DFT results

MgZn₃S₃Se (Pm, #6); r2SCAN meta-GGA; cell volume per atom 21 Å³/atom
InGaS₂ (indium gallium sulfide) (P-3m1, #164), 2D sheet, 4L; PBE+D3; CBM depth below vacuum 4.6 eV
YScN₂ (yttrium scandium nitride) (P4/mmm, #123), (1 1 0) face, 9.4-Å-thick slab; HSE06 hybrid DFT; VBM depth below vacuum 3.7 eV
HfSnSeS₃, 2D sheet; HSE06 hybrid DFT; calculated energy gap 0.7 eV
intermetallic CoFe, (010) surface slab, slab thickness ca. 8 Å, Miller indices {110} in the underlying cubic lattice, Mn substitution at the outermost Fe positions; DFT (PBEsol); vacuum work function 4.9 eV
HgSb₂O₆ (P-31m, #162); r2SCAN meta-GGA; cell volume per atom 13 Å³/atom
Cu₂InGaO₄ (copper indium gallium oxide) (P-3m1, #164), point defect Hg_In, 1-in-4 replacement; HSE06 hybrid DFT; calculated widest DOS gap near the Fermi level EF 1.179 eV; calculated occupied-unoccupied gap 0.000 eV; net μ_spin per cell 0.998 Bohr magnetons; maximum local spin moment 0.121 Bohr magnetons
GeSb2STe3 (R3m), sheet, 2 layers; r2SCAN+rVV10 (remark: doubtful: the gap is so narrow that the bands may be crossed or inverted); calculated energy gap 0.1 eV